At the r²SCAN ΔSCF on r²SCAN+rVV10 geometries level, a Si atom (bonded to 3 H and N) of intact adsorbed SiH3(NEt2) on pristine p(2×2)-reconstructed Si(100) with buckled dimers (adsorbed at a surface density of 0.85 × 10¹⁴ per cm²) (remark: its lab check passed, but had no case like this; at best metastable, as a reacted form is lower) shows a Si 2p3/2 BE (vs. E$_{vac}$ of the adsorbate-free surface, one-point calibration to experiment) of 106.21 eV, a XPS chemical shift of Si 2p3/2 from the substrate component of 1.96 eV, an initial-state contribution to the Si 2p3/2 core-level shift relative to the substrate peak of 0.95 eV and a final-state (screening) contribution to the Si 2p3/2 binding energy shift from the substrate line of 1.01 eV.